DFT results

r²SCAN+SOC run on HfN [#194] finished: electronic density of states near the Fermi level (within about 0.4 eV) = 0.234 states/eV per atom
DFT-r2SCAN run on Zn3Ge3P3SbAs2 [#8] finished: electronic density of states near the Fermi level (within about 0.4 eV) = 0.056 states/eV per atom, highest Gamma-point phonon wavenumber of the calculated cell = 376.1 cm⁻¹, alloy formation enthalpy from the R3m parent compounds ZnGePAs and ZnGePSb = 0.713 meV atom⁻¹
DFT-PBEsol run on Mg9InGa2 [P4/mmm] finished: electronic density of states near the Fermi level (within about 0.4 eV) = 0.402 states/eV per atom
r²SCAN+rVV10+SOC run on Nb8Te3S [I4mm] finished: electronic density of states near the Fermi level (within about 0.4 eV) = 0.600 states/eV per atom, alloy formation enthalpy from the P4/nmm parent compounds Nb2Te and Nb2S = 7.089 meV atom⁻¹
MS0 run on Ti2GaB3 [Imm2] finished: electronic density of states near the Fermi level (within about 0.4 eV) = 0.181 states/eV per atom
TM run on ZrReSn2S8 [C2/m] finished: electronic density of states near the Fermi level (within about 0.4 eV) = 0.494 states/eV per atom
optPBE-vdW run on GaTiZr4 [#123] finished: electronic density of states near the Fermi level (within about 0.4 eV) = 1.244 states/eV per atom
DFT-r2SCAN run on InSb [Cmcm], +3.6% biaxial strain in the (010) plane finished: electronic density of states near the Fermi level (within about 0.4 eV) = 0.410 states/eV per atom, total energy per atom referenced to zero strain = 15.16 meV atom⁻¹, average of the two in-plane principal stresses (tension taken as positive) = 2.187 GPa